YTiInAl (P4mm) by r²SCAN (remark: not the ground state) → ΔHf -0.36 eV/atom
BaSrGeSe4 (Pm, No. 6) by HSE → computed band gap Eg 2.34 eV